Computed values

Q: What does r2SCAN meta-GGA give for a Ga atom (bonded to 5 O; 3.84 Å from the defect) at an O vacancy (charge 0; the missing O was bonded to 3 Ga; nearest metals Ga at 1.6 Å, Ga at 2.0 Å, Ga at 2.1 Å, In at 3.3 Å and Ga at 3.4 Å) in In-Ga-O in the amorphous phase (In:Ga at. ratio 1:2) (remark: not checked against measurements; a learned potential made the glass; includes a lasting rearrangement of the glass; with the core hole its sign may differ)?
A: The initial-state contribution to the Ga 1s binding energy shift from the average over Ga atoms in the defect-free film is -0.15 eV and the ΔE<sub>B</sub>(Ga 1s, initial state) with respect to the same site in the defect-free cell is 0.07 eV.